First-principles data

When GaF3 (R-3c) is measured, the band gap is 9.6 eV (rhombohedral).
Q: What does HSE give for gallium trifluoride [R-3c]?
A: The computed minimum direct band gap is 7.571 eV.